gaseous Al(AsH3)⁻, triplet, anion of: (arsine)aluminium / ωB97X-D3(BJ) / Al-As internuclear distance 2.580 Å
first transition state in the aqueous cleavage of the Al-As bond of AlCl2(H2O)-AsH2 (a cluster model of AlAs) by acid hydrolysis with H3O⁺, 3 further explicit waters, etchant at 1 mol/L, hydrolysis; at this point: H transfer / B3LYP-D4/C-PCM / internuclear distance of the scissile Al–As bond to the leaving group 2.453 Å / magnitude of the imaginary vibrational frequency 1082 cm⁻¹